Simulation summary

compound, case, functional, remark, LDOS at EF (cation plane 7) [per eV per cation], LDOS at EF (cation plane 8) [per eV per cation]
a shorted capacitor of wurtzite AlN (0001) between VO2-ended SrVO3(001) electrodes, "8 cation planes thick, cubic perovskite SrVO3 strained to fit the film, abrupt single-domain model, planes counted from the interface that the polarization points away from", r2SCAN+rVV10, not checked against measurements; an electrode reconstructed, 0.00064, 0.0030